Simulation summary

| Formula | Symmetry | Case | Functional | Remark | Result |
|---|---|---|---|---|---|
| free-standing HfO2 slab (parent phase: polar orthorhombic Pca21, orientation: (110), cation layers: 8) | - | polar along c, each face carrying 1 HF per 36 Å² surface cell | PBEsol on r2SCAN+rVV10 geometries | not checked against measurements; sensitive to the arrangement of H | magnitude of the difference between its faces' vacuum levels 0.01 eV |
| wurtzite Al0.75Sc0.25N doped with Zr (6.25% of cation sites), charge-compensated by cation vacancies (2.08% of cation sites) | - | (0001) film, -1% epitaxial strain, one Al32Sc12Zr3N48 SQS supercell | r2SCAN+rVV10 | - | mean Born effective charge of N (perpendicular to c) -2.76 e; mean Born effective charge of N (along c) -2.95 e |
| vacuum-separated HfO2 (-111) slab containing 6 cation layers and constructed from the monoclinic structure (space group P21/c) | - | no surface passivation, Sc incorporated mid-film on Hf sites, 2 per 44 Å² cell along with 1 oxygen vacancy | r2SCAN+rVV10 | not checked against measurements; the k-mesh can miss a band edge | ionisation energy (face with the higher vacuum level) 6.85 eV; ionisation energy (face with the lower vacuum level) 6.71 eV; electron affinity (face with the higher vacuum level) 3.34 eV; electron affinity (face with the lower vacuum level) 3.21 eV; calculated band gap (counting any surface states) 3.51 eV |
| O vacancy with added 2 F near the interface of SiO2 on the polar faces of 4H-SiC | - | 0.9 Å into a-SiO2 from interface 1, SiO2/4H-SiC(0001) (Si face) | r²SCAN | one site in one model; not checked against measurements | binding energy (positive if bound) relative to 2 separate atoms of interstitial F 3.2 Å into the amorphous SiO2 (Fermi level at the VBM of 4H-SiC) 7.36 eV; binding energy (positive if bound) relative to 2 separate atoms of interstitial F 3.2 Å into the amorphous SiO2 (Fermi level at mid-gap of 4H-SiC) 4.76 eV; binding energy (positive if bound) relative to 2 separate atoms of interstitial F 3.2 Å into the amorphous SiO2 (Fermi level at the CBM of 4H-SiC) 2.15 eV |
| TiN (100), bare | - | MoOCl4 adsorbed on a full inhibitor layer of aniline (bound by aniline → C6H6N* + ½ H2; 4.5 per nm²), at a gas pressure of 10 Pa, in a 1.78 nm² simulation cell | transition-state theory on rev-vdW-DF2//r2SCAN+rVV10 | not checked against measurements; its electronic state is in doubt; the adsorbed precursor is ionized, so this holds only at about one per cell; with estimated vibrations | log10 of the equilibrium fractional coverage by the intact molecule, ignoring reactions (400 °C) -5.1 |
| GaAs | - | (H_{i}–H_{i}) defect complex, charge 0, Cs but nearly D2d symmetry, local vibrational mode: the 3rd highest of 4, mainly a rattling of the whole H2 molecule | HSE06 at r2SCAN's lattice | - | harmonic wavenumber (64-site cell, one k-point) 739 cm-1 |
| α-cristobalite SiO2(101) with 4.9 single silanols per nm² | - | reaction Si-O-H* + HfCl4 → Si-O-HfCl3* + HCl (next cycle's ligand exchange; following O-H* + SiCl4 → O-SiCl3* + HCl and then O-SiCl3* + H2O → O-SiCl2(OH)* + HCl and then O-SiCl2(OH)* + H2O → O-SiCl(OH)2* + HCl and then O-SiCl(OH)2* + H2O → O-Si(OH)3* + HCl; the grafted Si is bonded to one O of the surface), 1.63 nm² cell | RPBE//r2SCAN+rVV10 | r2SCAN+rVV10 missed its lab check on barriers | activation barrier (from the adsorbed state) 0.55 eV; transition-state energy (relative to the separated reactants) 0.54 eV; reverse barrier (from the adsorbed products) 0.25 eV; overall barrier (largest rise from any state to a later one, desorption included) 0.55 eV |
| CpH adsorbed on Al-terminated θ-CuAl2(001) | - | - | detailed balance with unit sticking on optB88-vdW//rev-vdW-DF2 | the same calculation in rev-vdW-DF2 missed its lab check on binding energies | log10 of the desorption rate constant in s⁻¹ (200 °C) 1.8; log10 of the desorption rate constant in s⁻¹ (300 °C) 4.6; log10 of the desorption rate constant in s⁻¹ (400 °C) 6.5 |
| amorphous In-Ga-Zn oxide (In:Ga:Zn = 1:3:6) | - | O atom (bonded to 1 In, 1 Ga and 2 Zn; 3.04 Å from the defect) at interstitial H (charge +1; as a hydroxyl; nearest metals Zn at 2.5 Å, Zn at 2.7 Å, In at 2.7 Å, Zn at 2.7 Å and Ga at 2.8 Å) | LAK on r2SCAN geometries | such values missed their lab check; a learned potential made the glass; includes a lasting rearrangement of the glass; the sign means little, as η is near 1 | quadrupole coupling C_Q of ¹⁷O -2.54 MHz |
| InGaZnO4 | No. 10 | (N_{O}–N_{O}) defect complex, Ga and Zn ordered in rows, charge +3, spin 1/2, on the O site with 2 Ga and 2 Zn at a mean 1.99 Å and the O site with 1 Ga and 3 In at a mean 2.15 Å, about Cs symmetry, nucleus: Ga with 3 O at 1.80 to 1.83 Å and 1 N at 1.98 Å, 2.47 Å from the atom with the most spin | HSE | the isotropic part lacks core polarization | principal ⁶⁹Ga hyperfine value (smallest in size) 268 MHz; principal ⁶⁹Ga hyperfine value (middle in size) 270 MHz; principal ⁶⁹Ga hyperfine value (largest in size) 350 MHz |
| CCHCHCHCC adsorbed on Mo(111) | - | - | rev-vdW-DF2 | - | net Bader charge on the adsorbate -2.59 e; work function change on adsorption (one adsorbate per 1.2 nm²) -0.19 eV; highest harmonic wavenumber of the adsorbate 3064 cm-1 |
| wurtzite ZnO | P63mc | Cu on Zn's site next to a vacancy of Zn, charge +1, spin 2, about C1 symmetry, nucleus: Cu with 4 O at 1.82 to 1.94 Å, part of the defect and with the most spin | PBEsol on HSE06 geometries | transition-metal guests' couplings missed their lab check; the ground state is unsure; sensitive to the k-mesh; the orbital term is left out, and may be large | axial ⁶³Cu hyperfine coupling b (A∥ = a + 2b) 21.6 MHz |
| reaction Al(Me-amd)(CH3)2* → Al(Me-amd)(CH3)* + CH3* on Ni(111) | - | Me-amd: N,N'-dimethylacetamidinate | harmonic transition-state theory on RPBE//rev-vdW-DF2 | - | log10 of the backward rate constant in s⁻¹ (300 °C, per site at unit coverages) 9.6; log10 of the reaction probability per collision from the gas (300 °C) -14.0 |
| atomic Al adlayer on Cu(111) | - | in-plane cell area 0.9 nm² | rev-vdW-DF2 | lies above a mixture of thinner and denser layers in rev-vdW-DF2 | work function (4.4 per nm²) 4.54 eV; mean Bader charge per adsorbate (4.4 per nm²) 0.55 e; work function (6.7 per nm²) 4.54 eV; mean Bader charge per adsorbate (6.7 per nm²) 0.50 e; work function (8.9 per nm²) 4.47 eV; mean Bader charge per adsorbate (8.9 per nm²) 0.43 e |
| wurtzite-structure AlN with 33.3% of its cation sites occupied by Lu | - | (0001) film, 0% epitaxial strain, one Al32Lu16N48 SQS supercell | GGA-PBEsol | the same calculation in HSE06 missed its lab check | calculated band gap (counting any defect levels) 3.00 eV |
| EI fragmentation Fe(CO)3 + e⁻ → [CO]⁺ + Fe(CO)2 + 2e⁻ (gas phase) | - | - | CCSD(T)//ωB97X-D3(BJ) | not checked against measurements; spin-contaminated | thermochemical threshold energy at 0 K 15.36 eV |
| conversion of HF and GeHF(SiH3)2 to GeF2(SiH3)2 and H2 in an aqueous medium | - | 1 M undissociated species in pure water, implicit solvent only | PBE0-D3(BJ)/SMD//B3LYP-D4 | checked against only a few measurements; the continuum hydrates HF too weakly | Gibbs energy of reaction at 25 °C -34.0 kJ/mol |
| SiFCH3 adsorbed on Si-terminated IrSi(011) (axes b < a < c) | - | - | rev-vdW-DF2 | - | net Bader charge on the adsorbate 0.80 e; work function change on adsorption (one adsorbate per 1.57 nm²) -0.12 eV; highest harmonic wavenumber of the adsorbate 3021 cm-1 |
| gas-phase protolysis Ru(C2H5)Cp(CO)2 + HCl → Ru(C2H5)Cl(CO)2 + CpH | - | - | PW6B95-D3(BJ)//ωB97X-D3(BJ) (ωB97X-V for some structures) | the same calculation in ωB97M-V missed its lab check on activation energies; part of the path wasn't followed, so the barrier may be higher; a lower saddle may exist | activation enthalpy at 298 K (from separated reactants, singlet path) 119.5 kJ/mol |
| wurtzite-structure Ga0.75Sc0.25N with 16.7% of its cation sites occupied by Lu | - | stress-free, one Ga28Sc12Lu8N48 SQS, homogeneous ferroelectric reversal along the path through the layered-hexagonal nonpolar reference | HSE06 on r2SCAN+rVV10 geometries | - | calculated band gap (at the transition state) 2.47 eV |
| W(CO)6(ads) on β-Si3N4(0001), surface termination 6.0 NH2/nm² + 6.0 NH/nm² | - | coverage 0.67 per nm², reacted: WC6H2NO6 (with NH2 from the surface, on Si) | r2SCAN+rVV10 | not checked against measurements; other products may be lower | reactive adsorption energy from the gas (negative if exothermic) -0.48 eV |
| gaseous Rh(CO)(PH3) | - | name: carbonyl(phosphine)rhodium | r2SCAN-D4//ωB97X-D3(BJ) | not checked against measurements | vertical ionization energy 7.30 eV; vertical electron affinity 1.13 eV; adiabatic electron affinity 1.62 eV; anion vertical detachment energy 1.89 eV |
| bare W(110) | - | reaction HfCp2Me2 → C12H15Hf* + H* (by C-H scission; HfCp2Me2 = bis(cyclopentadienyl)dimethylhafnium), 1.13 nm² cell | r2SCAN+rVV10 | this method missed its lab check on barriers; a higher saddle may lie on the way; a lower path may exist | transition-state energy (relative to the separated reactants) -1.66 eV |
| gas-phase reaction InCl2(OH) → InCl2 + OH | - | - | a collision-limit estimate on PBE0-D3(BJ) | not checked against measurements | log10 of an upper bound on the high-pressure rate constant in s⁻¹ (200 °C) -18.3; log10 of an upper bound on the high-pressure rate constant in s⁻¹ (300 °C) -12.1; log10 of an upper bound on the high-pressure rate constant in s⁻¹ (400 °C) -7.7 |
| gaseous [BeBr2]2 | - | - | PBE0-D3(BJ) | - | shortest Be-Br distance (centre to ligand) 1.976 Å; longest Be-Br distance (centre to ligand) 2.148 Å; intrinsic atomic orbital charge on the central Be 1.43 e; Bader charge on the central Be 1.67 e; distance between the two central atoms 2.681 Å |
| Ga vacancy near the interface of Al2O3 on GaN(0001) | - | 6.1 Å into the GaN from interface 1, the Ga face, (0001), of GaN against Al2O3, at a site bonded to 4 N, Fermi level at the VBM of GaN, against α-Ga | HISS | one site in one model; not converged with the cell's size; a hybrid's energy for a metal is a doubtful reference; not checked against measurements | formation energy (charge -3) 14.54 eV |
| GaP | F-43m | As on P's site at the coherent twin boundary on (111), a rotation twin, charge 0 | PBEsol on rescaled r2SCAN geometries (VASP) | not checked against measurements | segregation energy (on the site nearest the fault plane, negative if bound) -0.008 eV |
| the gas-phase reaction AlHCl2 → AlCl + HCl | - | - | PBE0-D3(BJ) | the same calculation in ωB97M-V missed its lab check on main-group barriers | activation enthalpy at 298 K (one step) 271.2 kJ/mol; activation entropy at 298 K and 1 bar (one step) 13 J/(mol K) |
| a shorted capacitor of wurtzite Al0.67Sc0.33N (0001) between Al(111) electrodes | - | 8 cation planes thick, ordered alloy with zigzag chains of the rarer cation, fcc Al strained to fit the film, abrupt single-domain model, with 1/3 H added for each outermost cation at its top interface, polarized toward the top interface | LDA on r2SCAN+rVV10 geometries | not checked against measurements; an electrode reconstructed | out-of-plane electric field in the film (negative if it opposes the polarization) 0.1 MV/cm |
| Hf(OH)3-NHHf(OH)3 + HF2⁻ reaction in water (Hf–N cleavage, cluster model of an oxidized Hf nitride surface) | - | with 3 extra explicit water molecules and 1 M etchant, route where the new group first attaches to the metal | LC-ωPBE-D3(BJ)/SMD//B3LYP-D4 | this method missed its lab check; includes the metal's uptake of water; the metal may hold too few waters; forms with a further bridge, which can be much lower, were left out | Gibbs energy of the reactant complex relative to the separated reactants (25 °C) -153.9 kJ/mol; Gibbs energy of the first transition state relative to the separated reactants (Hf-F forms, 25 °C) -136.3 kJ/mol; Gibbs energy of the intermediate relative to the separated reactants (with the bond whole and a new group other than water on the metal, 25 °C) -203.6 kJ/mol; Gibbs energy of the second transition state relative to the separated reactants (Hf-N breaks, 25 °C) -149.3 kJ/mol; Gibbs energy of the product complex relative to the separated reactants (25 °C) -261.1 kJ/mol |
| electron-impact fragmentation of PCl3 gas into the cation PCl2⁺ and the atomic anion Cl⁻ | - | - | r2SCAN-D4//ωB97X-D3(BJ) | not checked against measurements | thermochemical threshold energy at 0 K 8.35 eV |
| perovskite-type SrTiO3 in which barium replaces 3 of the strontium atoms in 4 formula units | - | lowest arrangement found, (111) film at 0% biaxial strain, space group Pm, pseudocubic axes a ≤ b ≤ c | DFT-LDA | not checked against measurements; for one orientation of the dopants; omits the quantum motion that keeps real SrTiO3 non-polar; includes local shifts around the defects | mean polar displacement of Ti along a 0.055 Å; mean polar displacement of Ti along b 0.068 Å; mean polar displacement of Ti along c 0.068 Å |